{"formula": "α-quartz silica", "sg": "#154", "case": "Au_i, charge 0, spin 1/2, about C1 symmetry, nucleus: O with 2 Si at 1.61 to 1.62 Å, 3.1 Å from the atom with the most spin", "xc": "hybrid DFT (HSE06)", "remark": "this charge is never the stable one", "principal component of A(¹⁷O) with the smallest absolute value [MHz]": -8.31, "¹⁷O principal hyperfine coupling constant (middle by magnitude) [MHz]": -8.40, "¹⁷O principal hyperfine coupling constant (largest in magnitude) [MHz]": -14.1, "A_iso^core(¹⁷O) [MHz]": 1.26}
{"formula": "monoclinic hafnium oxide", "sg": "#14", "case": "H_i, charge 0, spin 1/2, about C1 symmetry, nucleus: O with 4 Hf at 2.12 to 2.25 Å and 1 H at 2.20 Å, 2.2 Å from the atom with the most spin", "xc": "hybrid DFT (HSE06)", "remark": "this charge is never the stable one", "principal component of A(¹⁷O) with the smallest absolute value [MHz]": -23.3, "¹⁷O principal hyperfine coupling constant (middle by magnitude) [MHz]": -23.5, "¹⁷O principal hyperfine coupling constant (largest in magnitude) [MHz]": -47.6, "A_iso^core(¹⁷O) [MHz]": 6.09}